When Al2WMoO4Cl8 [C2/m] is calculated with r2SCAN+U+rVV10, the density is 3.79 g/cm³ and the energy above competing phases is 78 meV/atom.